Calculated properties

According to HSE06 hybrid DFT, Sc on Al's site next to Zr on Al's site in wurtzite AlN (space group P63mc) (charge 0, spin 1/2, about C1 symmetry, nucleus: Al with 4 N at 1.84 to 1.91 Å, 5.35 Å from the atom with the most spin) (remark: the isotropic part lacks core polarization) has a ²⁷Al Fermi contact coupling A_iso of 15.3 MHz and a ²⁷Al dipolar hyperfine coupling b (A_∥ = a_iso + 2b) of 0.73 MHz.
At the HSE06 hybrid DFT level, an interstitial C atom close to the interface between SiO₂ and 4H-SiC(11̄00) (d = 6.2 Å into 4H-SiC (interface 2), q = +2: 1 C + 2 Si bonded, q = -2: 4 Si bonded) (remark: one site in one model) shows a net spin magnetic moment in charge state 0 of 2 μB, a closest-neighbor bond length of the C atom, to another C, charge state 0 of 1.359 Å, a q_IAO(C), charge state 0 of -0.64 e and a largest atomic Hirshfeld spin population, on C, charge state 0 of 0.54 μB.
According to binary-encounter-Bethe (BEB) theory on Hartree-Fock orbitals with an ωB97M-V threshold, gaseous ZrCl(OEt) (name: chloro(ethoxo)zirconium) (remark: not checked against measurements; its ionization threshold is unsure; a ground state's spin is unsure) has a k_iz (Maxwellian, T_e = 2 eV) of 1.3e-15 m³/s and a k_iz (Maxwellian, T_e = 3 eV) of 6.3e-15 m³/s.
According to r2SCAN meta-GGA, polar orthorhombic (Pca21) ZrO2 with Sr on 6.25% of the cation sites and compensating vacancies on 3.12% of the O sites (clamped to the polar phase's (111) plane at -2% biaxial strain, in its own lowest orientation, one quasi-random Zr30Sr2O62 cell) (remark: not checked against measurements) has a computed energy gap (counting any defect levels) of 4.1 eV.